Task: estimate the BLYP result for AgCu3As4S4 in Pm, monoclinic.
Answer: density of electronic states g(E) within roughly 0.4 eV on either side of the Fermi level 0.072 states/eV per atom

Q: What does DFT-LDA give for a neutral selenium interstitial (Se_i) in TiSSe in P3m1, trigonal (simulation box of 27 atoms)?
A: The density of electronic states g(E) within roughly 0.4 eV on either side of the Fermi level is 0.402 states/eV per atom.

Task: estimate the DFT (PBE) result for Fe in Fm-3m, cubic (remark: doubtful).
Answer: density of electronic states g(E) within roughly 0.4 eV on either side of the Fermi level 1.757 states/eV per atom

Q: What does r2SCAN+D3(BJ) give for Li2AgP in P6_3/mmc, hexagonal?
A: The density of electronic states g(E) within roughly 0.4 eV on either side of the Fermi level is 0.062 states/eV per atom.

Q: What does PW91 give for Re substituting for W in WPt3 in I4/mmm (20% Re)?
A: The density of electronic states g(E) within roughly 0.4 eV on either side of the Fermi level is 0.710 states/eV per atom.

Q: What does rSCAN give for SnGe5Si2 in Cm?
A: The density of electronic states g(E) within roughly 0.4 eV on either side of the Fermi level is 0.021 states/eV per atom.

Task: estimate the r2SCAN+rVV10 result for an antimony-on-zirconium substitution (Sb_Zr) in K2ZrWO6 in P4/mmm, tetragonal (1 in every 4 substituted).
Answer: density of electronic states g(E) within roughly 0.4 eV on either side of the Fermi level 0.030 states/eV per atom

Task: estimate the DFT (PBEsol) result for a lead-on-indium substitution (Pb_In) (site 1 of 3) in In3Ga2AsSb4 in R3m, rhombohedral (x_Pb = 16.7%).
Answer: density of electronic states g(E) within roughly 0.4 eV on either side of the Fermi level 0.188 states/eV per atom

Q: What does DFT (PBE) give for a neutral W-on-Al antisite in TaNb2W4Al in P4/mmm (32-atom cell)?
A: The density of electronic states g(E) within roughly 0.4 eV on either side of the Fermi level is 0.819 states/eV per atom.

Q: What does DFT-LDA give for a selenium-on-phosphorus substitution (Se_P) (4-fold site) in MoP2 in Cmc2_1, orthorhombic (1 in every 24 substituted)?
A: The density of electronic states g(E) within roughly 0.4 eV on either side of the Fermi level is 0.186 states/eV per atom.

Task: estimate the AM05 result for rock-salt LaP.
Answer: density of electronic states g(E) within roughly 0.4 eV on either side of the Fermi level 0.162 states/eV per atom

Task: estimate the DFT-LDA result for a hafnium-on-titanium substitution (Hf_Ti) (14-fold site) in Ti5Ga4 in P6_3/mcm, hexagonal (x_Hf = 10%).
Answer: density of electronic states g(E) within roughly 0.4 eV on either side of the Fermi level 1.036 states/eV per atom